Simulation summary

DFT-PBEsol run on A15 Nb₃Pb [Pm-3n] (remark: doubtful) finished: density of states within about 0.4 eV of the Fermi level = 1.030 states/eV per atom